Simulation summary

formula & case & theory & remark & binding energy offset of the indium 3d5/2 photoemission peak from the substrate's own peak [eV] \\
\hline
bare amorphous InGaZnO4 & In atom (bonded to 3 Cl, and to 2 O of the surface) of intact adsorbed InCl3, coverage 0.86 per nm² & HSE06 ΔSCF on r2SCAN+rVV10 geometries & its lab check passed, but had no case like this; one small patch, and a learned potential made the glass & 0.78 \\